DFT results

Formula; Space group; Functional; ρλ product along the least favorable axis [×10⁻¹⁶ Ω m²]
ε-HfH2; I4/mmm; r2SCAN; 18.7